V₂IrO₇ (Pnma)
functional: r2SCAN+rVV10
ρ_calc: 6.59 g/cm3
E_hull (compound itself excluded from the hull): 23 meV/atom
atomization energy per atom: 5.77 eV per atom
electronic DOS g(E_F): 0.21 per eV per atom

Ru₄Nb₅B (P2/m)
functional: DFT-r2SCAN
ρ_calc: 9.81 g/cm3
E_hull (compound itself excluded from the hull): 41 meV/atom
atomization energy per atom: 6.73 eV per atom
electronic DOS g(E_F): 0.64 per eV per atom

Bi₃Co₅Zr₅ (R3m)
functional: DFT-r2SCAN
ρ_calc: 9.28 g/cm3
E_hull (compound itself excluded from the hull): 218 meV/atom
atomization energy per atom: 4.70 eV per atom
electronic DOS g(E_F): 0.11 per eV per atom

copper(II) selenide (P3̄m1)
functional: r2SCAN+rVV10
ρ_calc: 6.10 g/cm3
atomization energy per atom: 3.61 eV per atom
electronic DOS g(E_F): 0.511 per eV per atom
expt.: CuSe (P63/mmc): cohesive energy 603 kJ/mol (heats of formation); CuSe (klockmannite, P63/mmc): density 6.122 g/cm³ (298 K, X-ray density)